We ran DFT-HSE06 on TaNbB4 (Pmmm) (1 + 1 superlattice) and found that its density of electronic states g(E) within roughly 0.4 eV on either side of the Fermi level is 0.279 states/eV per atom.
When Ni2SnPbO6 (R3) is calculated with PBEsol+SOC, the density of electronic states g(E) within roughly 0.4 eV on either side of the Fermi level is 0.569 states/eV per atom, the largest local magnetic moment (spin contribution) is 1.534 Bohr magnetons and the maximum on-site orbital magnetic moment (absolute value) is 0.149 Bohr magnetons.
When Ti2TaMo3 (Pm) is calculated with SOGGA, the density of electronic states g(E) within roughly 0.4 eV on either side of the Fermi level is 0.918 states/eV per atom.
When Y3Ag2In (P4/mmm) is calculated with HSEsol, the density of electronic states g(E) within roughly 0.4 eV on either side of the Fermi level is 0.546 states/eV per atom.
We ran DFT-PBEsol on La3Y3Bi3Te2Se (Cm) (at 2 GPa) and found that its density of electronic states g(E) within roughly 0.4 eV on either side of the Fermi level is 0.459 states/eV per atom.
When Hf4RhZn (P4/mmm) is calculated with optB88-vdW, the density of electronic states g(E) within roughly 0.4 eV on either side of the Fermi level is 0.660 states/eV per atom.
When FeRh2Sn (I4/mmm) is calculated with DFT-HSE06 (remark: not the ground state), the density of electronic states g(E) within roughly 0.4 eV on either side of the Fermi level is 0.250 states/eV per atom, the largest normal-mode wavenumber at the simulation cell's Brillouin-zone center is 232.6 cm-1 and the largest local magnetic moment (spin contribution) is 3.550 Bohr magnetons.
When In4Al2N5Sb (P3m1) is calculated with rev-vdW-DF2 (remark: doubtful), the density of electronic states g(E) within roughly 0.4 eV on either side of the Fermi level is 0.134 states/eV per atom.
When MnRu2Al (R-3m) is calculated with PBEsol+SOC, the density of electronic states g(E) within roughly 0.4 eV on either side of the Fermi level is 0.459 states/eV per atom, the largest local magnetic moment (spin contribution) is 2.444 Bohr magnetons and the maximum on-site orbital magnetic moment (absolute value) is 0.021 Bohr magnetons.
We ran HSE12 on Sc2Al2AsS3 (Imm2) and found that its density of electronic states g(E) within roughly 0.4 eV on either side of the Fermi level is 0.397 states/eV per atom, its largest normal-mode wavenumber at the simulation cell's Brillouin-zone center is 307.6 cm-1 and its ΔH_mix relative to Sc4AsS3 (I4/mmm) and Al4AsS3 (I4/mmm) is 97.68 meV/atom.
We ran AM05 on RuAl (R-3m) and found that its density of electronic states g(E) within roughly 0.4 eV on either side of the Fermi level is 0.777 states/eV per atom.
We ran SG4 on Ba4Zn4SiGePb2 (Imm2) and found that its density of electronic states g(E) within roughly 0.4 eV on either side of the Fermi level is 0.423 states/eV per atom and its ΔH_mix relative to Ba2Zn2SiPb (P-6m2) and Ba2Zn2GePb (P-6m2) is -0.187 meV/atom.
We ran r2SCAN+rVV10 on HgPb3Sn2Te6 (C2/m) and found that its density of electronic states g(E) within roughly 0.4 eV on either side of the Fermi level is 0.247 states/eV per atom.
When GeCSi6 (Pm) is calculated with DFT-PBEsol, the density of electronic states g(E) within roughly 0.4 eV on either side of the Fermi level is 0.119 states/eV per atom, the largest normal-mode wavenumber at the simulation cell's Brillouin-zone center is 689.2 cm-1 and the ΔH_mix relative to GeSi3 (P2/m) and CSi3 (P2/m) is 19.74 meV/atom.
When ordered Ge3Mo0.5W0.5Co2 (I4/mmm) is calculated with DFT-PBEsol, the density of electronic states g(E) within roughly 0.4 eV on either side of the Fermi level is 0.835 states/eV per atom.
When Nb3V2 (Fmmm) is calculated with DFT-HSE06 (remark: doubtful: it relaxed to a cell whose proportions differ from the given one's by over 8%), the density of electronic states g(E) within roughly 0.4 eV on either side of the Fermi level is 1.078 states/eV per atom and the largest normal-mode wavenumber at the simulation cell's Brillouin-zone center is 255.0 cm-1.